Calculated properties

HSE06 hybrid DFT predicts that GeB₄O₇ (Pmn2₁, orthorhombic) has a calculated minimum direct band gap of 6.23 eV, a D_calc of 3.82 g/cm3 and an E_compound − E_competing phases of 39 meV per atom.
r2SCAN+rVV10 gives SrHfSnS4 (Pnma) a magnetization M of 0.00 μB per atom.
HSE06 hybrid DFT gives Sc₂Zn₄AgNaO₈ (P6₃/mmc, hexagonal) a calculated E_gap of 2.60 eV.
a learned potential, harmonic, on a structure that the potential relaxed and DFT didn't predicts that CrHf₂Ge₂TaN₈ (P222₁, orthorhombic) has a frequency of the softest zone-centre optic mode with a machine-learning interatomic potential (negative when imaginary) of 39 cm⁻¹, a maximum phonon frequency at Γ from a machine-learned interatomic potential (no NAC) of 815 cm⁻¹, a lowest phonon frequency at cell-doubling wavevectors from a machine-learning potential (negative if imaginary) of 30 cm⁻¹, a largest imaginary phonon frequency from a machine-learning potential (given as negative, 0 if none) of 0 cm⁻¹, an upper limit of the phonon spectrum predicted by an ML potential of 815 cm⁻¹ and an average vibrational frequency calculated with a machine-learned force field of 400 cm⁻¹.